We ran r²SCAN on fcc aluminum and found that its near-Fermi-level density of states (DOS, window half-width ≈ 0.2 eV) is 0.356 states/eV per atom, its average electron speed at the Fermi level is 15.29 10⁵ m/s, its Hill-averaged shear modulus GH is 44.55 GPa, its VRH-averaged elastic modulus E is 115.3 GPa, its elastic stiffness c11 is 145.0 GPa and its elastic stiffness c12 is 67.06 GPa. Experiment gives it a shear modulus of 25 GPa (approximate), a Young's modulus of 69 GPa (bulk), a C11 of 108.2 GPa (single crystal, 293 K, isothermal) and a C12 of 60.7 GPa (fcc, single crystal).
When rhombohedral MnSnSe3 [R3, #146] (uniaxial strain ε = +2% along [0001]) is calculated with GGA-PBE, the length of lattice vector a is 6.753 angstrom, the unit-cell parameter c is 19.08 angstrom, the crystallographic density Dx is 5.428 g/cm^3, the average nearest-neighbor distance ⟨dNN⟩ is 2.591 angstrom, the shortest bond length from Sn to its first coordination sphere is 2.804 angstrom and the d_max from Sn to its first coordination shell is 2.866 angstrom.